Calculated properties

Task: estimate the HSE06 on r2SCAN geometries result for an O atom (neighbours Ga at 1.83 Å (which has 3 O), Ga at 1.87 Å (4 O), Zn at 2.12 Å (4 O); 2.51 Å from the defect) at an O vacancy holding one H (charge 0; as H on metal; the missing O was bonded to 1 In, 1 Ga and 2 Zn; nearest metals Zn at 2.0 Å, Zn at 2.0 Å, Ga at 2.5 Å, In at 2.6 Å and Ga at 3.3 Å) in glassy InGaZnO₄ (remark: not checked against measurements; a learned potential made the glass; this form is never the stable one in HSE06).
Answer: isotropic component of the ¹⁷O hyperfine tensor -60.3 MHz, ¹⁷O hyperfine principal value (smallest in magnitude) -43.6 MHz, intermediate-magnitude principal component of the oxygen-17 hyperfine interaction -44.3 MHz and principal ¹⁷O hyperfine coupling constant of largest magnitude -93.1 MHz